When an H atom (neighbours Ga at 1.65 Å (which has 3 O), Zn at 1.70 Å (3 O); nearest O at 2.52 and 2.75 Å) at an O vacancy holding two H (charge +2; as one H on metal and a hydroxyl; the missing O was bonded to 1 In, 1 Ga and 2 Zn; nearest metals Ga at 1.9 Å, Zn at 2.1 Å, Zn at 2.5 Å, In at 2.6 Å and Ga at 3.5 Å) in InGaZnO₄ (amorphous, quench rate = 3 K/ps) is calculated with HSE06 on r²SCAN geometries (remark: such values missed their lab check, which had only other elements; a learned potential made the glass; includes a lasting rearrangement of the glass), the quadrupole coupling C_Q of ²H is 0.082 MHz and the field-gradient asymmetry η is 0.27. When gaseous GeH3(iPr) (name: isopropylgermane) is calculated with r²SCAN-D4//ωB97X-D3(BJ) (remark: not checked against measurements), the vertical ionization energy is 9.74 eV and the adiabatic ionization energy is 8.75 eV. When the reaction [C7H17NO2Si]H* + MoCl5 → [C7H17NO2Si]MoCl4* + HCl at a full inhibitor layer of (3-aminopropyl)triethoxysilane (bound by APTES + H* → SiC7H18NO2* + C2H6O; 1.4 per nm²) on amorphous SiO₂ film surface with an areal OH density of 4.1/nm² (A = 1.45 nm², P = 10 Pa) is calculated with transition-state theory on rev-vdW-DF2//r²SCAN+rVV10 (remark: not checked against measurements; an unconfirmed saddle; one patch of a glass that a learned potential made; the slab has a lower form; with estimated vibrations), the Arrhenius activation energy of the reaction from the adsorbed state (400 °C) is 0.35 eV, the log10 of the rate constant of the reaction from the adsorbed state in s⁻¹ (400 °C) is 10.1, the log10 of the reverse rate constant in s⁻¹ (400 °C) is 9.1 and the log10 of the reaction probability per collision (400 °C) is -2.9. When a surface W atom (bonded to H and 10 W, and to C of the adsorbate; level with the adsorbate-free surface's top heavy atom) beside intact adsorbed MeCHO on bare (110)-oriented tungsten surface (areal coverage of 0.88 per square nanometer) is calculated with r²SCAN on r²SCAN+rVV10 geometries, the Bader charge of W (ground state) is 0.14 e and the Bader charge of W (with the core hole, counting its charge) is -0.43 e. We ran RPBE on Ru-Al divacancy in Ru2Al3 (space group I4/mmm) (remark: not checked against measurements; uses lower magnetic states in which it wasn't relaxed) and found that its binding energy (positive if they attract) (Al vacancy and Ru vacancy) is 0.66 eV. We ran LAK on r²SCAN geometries on an In atom (bonded to 5 O and 1 H; to 5 O without the defect; 1.82 Å from the defect) at an O vacancy holding one H (charge -1; as H on metal; the missing O was bonded to 1 In and 2 Ga; nearest metals Ga at 1.5 Å, Ga at 1.7 Å, In at 2.7 Å, Zn at 3.1 Å and In at 3.5 Å) in amorphous In-Ga-Zn oxide (In:Ga:Zn = 1:3:2) (remark: such values missed their lab check, which had only other elements; a learned potential made the glass; metals trap two of the electrons, and in HSE06 such forms are almost never as stable as charge +1) and found that its quadrupole coupling C_Q of ¹¹⁵In is -184 MHz. When gaseous GeCl(NMe2)3 is calculated with PBE0-D3(BJ), the dipole moment is 2.05 D, the HOMO energy is -6.29 eV, the calculated HOMO-LUMO gap is 6.02 eV, the zero-point energy is 653.2 kJ/mol, the standard entropy at 298 K is 541 J/(mol K) and the harmonic wavenumber of the strongest infrared band is 2971 cm-1. We ran RPBE on an O vacancy near the interface of amorphous La2O3 on amorphous SiO2 (1.8 Å into the amorphous La2O3 from interface 1, total charge 0, reaction: the O vacancy + H2 → 2 H on its cations) (remark: one path at one site in one model; a lower spin state wasn't relaxed; not checked against measurements) and found that its forward barrier is 0.26 eV. When the reaction B2H6 → B2H5* + H* on clean Si(100)-p(2×2) with buckled dimers (A = 1.18 nm², P = 10 Pa) is calculated with transition-state theory on HSE06-D3(BJ)//r²SCAN+rVV10 (remark: r2SCAN+rVV10 missed its lab check on sticking probabilities; a by-product's leaving isn't counted; a lower path may exist; other bonds change too; the product can fall back, so it assumes a further step that takes 1 s), the log10 of the net rate per site in s⁻¹, ignoring competing reactions (150 °C) is 4.7, the log10 of the net rate per site in s⁻¹, ignoring competing reactions (250 °C) is 4.4, the log10 of the net rate per site in s⁻¹, ignoring competing reactions (350 °C) is 3.5 and the log10 of the net rate per site in s⁻¹, ignoring competing reactions (450 °C) is 1.5. We ran DD-PBE0 on oxygen vacancy (V_O) in amorphous indium gallium oxide with In:Ga = 1:5 (realization no. 1 of the 180-atom cell) (remark: a learned potential made the glass; not checked against measurements) and found that its transition level below conduction band (+2/0, between each charge's most stable site) is 0.44 eV. When Ge on As's site at the extrinsic stacking fault on (111) in gallium arsenide (GaAs) (space group F-43m) (defect charge of -1) is calculated with PBEsol on rescaled r²SCAN geometries (VASP) (remark: not checked against measurements; uncertain by about 0.005 eV from the potential step across the fault), the segregation energy (on the site nearest the fault plane, negative if bound, from the side of the polar fault on which the guest's energy is lower) is 0.012 eV and the segregation energy (on the lowest site near the fault, negative if bound, from the side of the polar fault on which the guest's energy is lower) is 0.009 eV. We ran ωB97M-V//r²SCAN+rVV10 on N₂ on beta-Si₃N₄ (0001) having 6.0 OH/nm² plus 6.0 NH/nm² (undissociated, 0.67 molecules/nm²) (remark: not checked against measurements; the surface is metastable, as it has a lower form) and found that its adsorption energy (negative if bound) is -0.16 eV.